| Formula | Space group | Method | Result |
|---|---|---|---|
| ZnAl2Se2S2 | P2 | DFT-r2SCAN | Se–neighbour distance averaged over the 3 closest atoms 2.417 Å; S–neighbour distance averaged over the 3 closest atoms 2.302 Å |
| HfSnPtSeS5 | P1 | r2SCAN+rVV10 | Se–neighbour distance averaged over the 3 closest atoms 2.638 Å |